1. NiZrHfP (No. 11), (010) surface, 7.2 Å film: PET-OMat-S (machine-learned potential) surface energy γ 2.0 J/m^2
2. AlBAs2 (No. 12), (110) surface, 10.5 Å film: PET-MAD-S 1.6 (machine-learned potential) surface energy γ 1.0 J/m^2
3. tetragonal LaC2 (I4/mmm), (110) surface, 5.5 Å film: r²SCAN (remark: doubtful: it includes the strain energy of another functional's geometry) surface energy γ 0.6 J/m^2
4. MoSi2-type Zr2Cu, (110) surface, 9.0 Å film: LDA (remark: doubtful: it includes the strain energy of another functional's geometry) surface energy γ 2.0 J/m^2
5. Li4Cl3Br (No. 12), (010) surface, 9.1 Å film: LDA (remark: doubtful: it includes the strain energy of another functional's geometry) surface energy γ 0.4 J/m^2
6. β-Sn3N4, (0001) surface, 3.4 Å film: r2SCAN+D3(BJ)+SOC (remark: doubtful: it includes the strain energy of another functional's geometry) surface energy γ 1.1 J/m^2
7. Sn4Pb (No. 119), (100) surface, 7.0 Å film: GGA-PBEsol surface energy γ 0.4 J/m^2
8. Cu5Ni2 (No. 12), (100) surface, 4.1 Å film: GGA-PBEsol surface energy γ 2.1 J/m^2